rev-vdW-DF2 run on HfHCpN adsorbed on Hf/N-terminated HfN(100) finished: d(Hf–H) in the adsorbate = 1.94 angstrom, d(Hf–N) in the adsorbate = 1.92 angstrom